Formula; Space group; System; Functional; Remark; Result
MgZnGe₂O₆; Cm, #8; -; DFT (PBEsol); doubtful; directionally averaged hole effective mass (harmonic mean) 1.917 m₀
FeOCl-type HfNCl; -; -; optB88-vdW; doubtful; directionally averaged hole effective mass (harmonic mean) 0.617 m₀
SnHfO₃; R3̄, #148; freestanding sheet, 2L; rev-vdW-DF2; -; directionally averaged hole effective mass (harmonic mean) 0.815 m₀
ZrSiC₂; P6₃mc, #186; -; DFT (PBEsol); -; directionally averaged hole effective mass (harmonic mean) 0.687 m₀
YScIn₂N₄; R3̄m, #166; -; DFT (PBEsol); -; "directionally averaged hole effective mass (harmonic mean) 0.603 m₀; isotropic shear modulus μ (Hill approximation) 96.67 GPa; Young's modulus (Voigt–Reuss–Hill average) 246.7 GPa; elastic stiffness coefficient c11 352.1 GPa; elastic stiffness coefficient c12 113.9 GPa"
W₂MoS₃Se₃; Cm, #8; -; GLLB-SC; -; directionally averaged hole effective mass (harmonic mean) 0.783 m₀
ZrTiCo₂Sb₂; P4̄m2, #115; -; DFT (r2SCAN); -; "directionally averaged hole effective mass (harmonic mean) 1.123 m₀; energy of mixing ΔE_mix (reference states: TiCoSb and ZrCoSb, both in space group F4̄3m) 18.99 meV per atom"
Ga₄AlAs₂PSb₂; Cm, #8; -; DFT-LDA; -; "directionally averaged hole effective mass (harmonic mean) 0.102 m₀; energy of mixing ΔE_mix (reference states: Ga₄AlAs₃Sb₂ and Ga₄AlP₃Sb₂, both in space group Cm) 2.750 meV per atom"
BaSrZrTiO₆; F4̄3m, #216; -; DFT (r2SCAN); doubtful; directionally averaged hole effective mass (harmonic mean) 1.243 m₀
YSc₂AlN₄; R3m, #160; -; DFT (PBE); doubtful: the gap is so narrow that the bands may be inverted; directionally averaged hole effective mass (harmonic mean) 0.418 m₀
LaYO2H2; P4/nmm; -; vdW-DF-cx; doubtful; directionally averaged hole effective mass (harmonic mean) 0.817 m₀
GaS; P-6m2; sheet, 1 layer; revPBE; -; directionally averaged hole effective mass (harmonic mean) 3.387 m₀
2H-WSSe; P6₃mc, #186; -; r2SCAN+rVV10; -; directionally averaged hole effective mass (harmonic mean) 0.673 m₀
ordered Si₁.₅Ge₁.₅N₄; R3̄m, #166; -; DFT (PBE); -; "directionally averaged hole effective mass (harmonic mean) 0.652 m₀; isotropic shear modulus μ (Hill approximation) 200.8 GPa; Young's modulus (Voigt–Reuss–Hill average) 476.7 GPa; largest normal-mode wavenumber at the simulation cell's Brillouin-zone center 855.0 cm-1; energy of mixing ΔE_mix (reference states: Ge₃N₄ and Si₃N₄, both in space group Fd3̄m) 80.09 meV per atom"
HgZnSSe; R3m, #160; -; DFT (PBEsol); doubtful: the gap is so narrow that the bands may be inverted; directionally averaged hole effective mass (harmonic mean) 0.079 m₀
ordered Sn₀.₀₆₂₅Ge₀.₀₆₂₅Si₀.₈₇₅; Cm, #8; -; GLLB-SC; -; directionally averaged hole effective mass (harmonic mean) 0.237 m₀
SnPtS₄; P2/m, #10; -; PBE+D3(BJ); -; "directionally averaged hole effective mass (harmonic mean) 0.501 m₀; isotropic shear modulus μ (Hill approximation) 30.32 GPa; Young's modulus (Voigt–Reuss–Hill average) 74.39 GPa; polycrystalline Poisson's ratio ν (Hill average) 0.227"
Li₂AlInTe₄; I4̄, #82; -; DFT (PBEsol); -; "directionally averaged hole effective mass (harmonic mean) 0.430 m₀; isotropic shear modulus μ (Hill approximation) 11.14 GPa; Young's modulus (Voigt–Reuss–Hill average) 29.53 GPa; largest normal-mode wavenumber at the simulation cell's Brillouin-zone center 334.4 cm-1; energy of mixing ΔE_mix (reference states: LiInTe₂ and LiAlTe₂, both in space group I4̄2d) -0.860 meV per atom; polycrystalline Poisson's ratio ν (Hill average) 0.325"
ZrSSe; P3m1, #156; freestanding sheet, 3L; PBE+D3(BJ); -; directionally averaged hole effective mass (harmonic mean) 0.215 m₀
In₃Ga₃Al₂N₈; Cm, #8; -; DFT-LDA; -; directionally averaged hole effective mass (harmonic mean) 0.381 m₀
KNa2Cl3; Immm; -; r2SCAN+D3(BJ); -; "directionally averaged hole effective mass (harmonic mean) 1.511 m₀; isotropic shear modulus μ (Hill approximation) 14.20 GPa; Young's modulus (Voigt–Reuss–Hill average) 35.88 GPa; polycrystalline Poisson's ratio ν (Hill average) 0.263; polycrystalline longitudinal sound velocity 4.525 km/s"
GeSnSi2O8; P2/m; -; PBE+D3; -; "directionally averaged hole effective mass (harmonic mean) 1.451 m₀; energy of mixing ΔE_mix (reference states: GeSi₃O₈ and GeSn₃O₈, both in space group P2/m) 75.75 meV per atom"
Zn₆As₂PBr₃; P1, #1; -; DFT (PBEsol); -; directionally averaged hole effective mass (harmonic mean) 0.444 m₀
In₂AlGaO₆; R3, #146; -; DFT (PBEsol); doubtful; directionally averaged hole effective mass (harmonic mean) 1.657 m₀
Li₃AlGa₂O₆; C2/m, #12; -; PBE+D3; doubtful; directionally averaged hole effective mass (harmonic mean) 0.827 m₀
portlandite (CaH₂O₂); -; freestanding sheet, 3L; PBE+D3(BJ); -; directionally averaged hole effective mass (harmonic mean) 1.235 m₀
AuReO₄; I4₁/a, #88; -; LAK; -; directionally averaged hole effective mass (harmonic mean) 1.688 m₀
La₂AlGaO₆; R3̄, #148; -; DFT (PBEsol); doubtful; directionally averaged hole effective mass (harmonic mean) 1.629 m₀
HfZrSn₂S₈; Pm, #6; freestanding sheet, 1 monolayer; r2SCAN+D3(BJ); -; directionally averaged hole effective mass (harmonic mean) 0.376 m₀
HfTiSi2C4; P3m1; -; DFT (PBE); -; directionally averaged hole effective mass (harmonic mean) 1.820 m₀
VAsO₅; P1̄, #2; -; PBE+D3(BJ); doubtful; directionally averaged hole effective mass (harmonic mean) 7.518 m₀
MoSeTe; P-3m1; sheet, 1 layer; PBE+D3(BJ); -; directionally averaged hole effective mass (harmonic mean) 0.868 m₀